Calculated properties

crystal; case; theory; remark; Ge 3d5/2 BE (vs. E_vac of the adsorbate-free surface, one-point calibration to experiment) [eV]; E_B(Ge 3d5/2) − E_B(substrate Ge 3d5/2) [eV]
Ge(100)-(2×1), with one H on each dimer atom; "surface Ge atom (bonded to 3 Ge, and to Al of the adsorbate; 0.1 Å above the adsorbate-free surface's top heavy atom) beside the adsorbed product of the step Ge-H* + AlMe2(OiPr) → Ge-AlMe(OiPr)* + CH4, coverage 0.78 per nm²"; PBEsol ΔSCF on r2SCAN+rVV10 geometries; "its lab check passed, but had no case like this; a 3p hole stands in for the 3d one; the product may have lower forms"; 33.51; -0.20